Computed values

- BiSbTe3, sheet: optB86b-vdW VBM depth below vacuum 5.30 eV
- W₂Se₃Te, 2D sheet, strained +1.6% along both in-plane axes: hybrid DFT (HSE06) (remark: doubtful) VBM depth below vacuum 5.22 eV
- BN, sheet: DFT (r2SCAN) VBM depth below vacuum 6.04 eV
- MoSe2, sheet, +1.2% uniaxial strain in its plane, at right angles to a shortest lattice vector: DFT (PBEsol) VBM depth below vacuum 5.39 eV
- zirconium diselenide, 2D sheet: PBE0@PBE VBM depth below vacuum 6.27 eV
- gallium(II) sulfide, 2D sheet: DFT (PBEsol) VBM depth below vacuum 6.25 eV
- SnSb₂S₂Te₂, 2D sheet, strained +4% along both in-plane axes: HSE06@PBE (remark: doubtful) VBM depth below vacuum 5.48 eV
- indium monotelluride, 2D sheet: DFT (PBEsol) VBM depth below vacuum 5.47 eV
- Hf₂Zr₃S₁₀, 2D sheet, strained +1.2% along both in-plane axes: DFT (PBE) VBM depth below vacuum 6.52 eV
- KF, sheet: hybrid DFT (HSE06) VBM depth below vacuum 7.48 eV
- InGaSSe, 2D sheet: DFT (LDA) (remark: doubtful) VBM depth below vacuum 6.55 eV
- ScSbSeTe₂, 2D sheet: hybrid DFT (HSE06) (remark: doubtful) VBM depth below vacuum 6.05 eV
- W₂Se₃S, 2D sheet, strained -1% along both in-plane axes: DFT (PBE) VBM depth below vacuum 5.17 eV
- InGaS₂, 2D sheet, same cell size and shape as InGaSe₂: TPSS (remark: doubtful) VBM depth below vacuum 6.11 eV
- sodium tetrachlorobismuthate, 2D sheet, strained +2% along both in-plane axes: DFT (LDA) VBM depth below vacuum 7.69 eV
- lead chloride, 2D sheet, uniaxial strain of +1% parallel to the shortest primitive vector, no Poisson relaxation: RPBE VBM depth below vacuum 7.36 eV
- Zr4S5Se3, sheet, +1.6% biaxial strain in its plane: DFT (PBEsol) VBM depth below vacuum 6.05 eV
- SrBrI, 2D sheet: PBE+D3(BJ) (remark: doubtful) VBM depth below vacuum 6.99 eV
- In₆TeS₂Se₃, 2D sheet: WC (remark: doubtful) VBM depth below vacuum 5.95 eV
- InGaSe2, sheet, +3.2% uniaxial strain along a shortest lattice vector, other dimensions held: DFT (PBE) (remark: doubtful) VBM depth below vacuum 5.79 eV
- antimony oxysulfide, 2D sheet, +2.4% in-plane uniaxial strain perpendicular to the shortest lattice vector: hybrid DFT (HSE06) VBM depth below vacuum 5.92 eV
- WSSe, 2D sheet: DFT (PBE) VBM depth below vacuum 5.36 eV
- Hf₄ZrSe₁₀, 2D sheet: DFT (LDA) VBM depth below vacuum 5.60 eV
- SnPtS4, sheet: DFT (LDA) VBM depth below vacuum 6.30 eV